Simulation summary

Within r2SCAN meta-GGA, YScTe₂ (space group R-3m, #166) is found to have a density of 5.90 g/cm³, an energy relative to competing phases of 62 meV atom⁻¹, a crystal binding energy relative to isolated atoms of 4.56 eV atom⁻¹ and an electronic DOS g(EF) of 0.68 per eV per atom.
MoTeSe (space group Pnma) was studied in HSE06, on the structure from r2SCAN+rVV10, where its ion-clamped dielectric constant from the HSE06 hybrid functional equals 13.29.